With r2SCAN on HSE06 geometries, we obtain for chromium replacing silicon in 4H-SiC (4H polytype, charge 0, spin 1, on the quasi-cubic site of Si, about C3v symmetry, nucleus: C with 4 Si at 1.88 to 1.89 Å, 3.64 Å from the atom with the most spin, mean of 6 alike) (remark: in a test radical the isotropic part was over 25% off the all-electron value) a ¹³C Fermi contact term a of 0.23 MHz and a ¹³C anisotropic hyperfine parameter b (A∥ = a + 2b) of 0.45 MHz.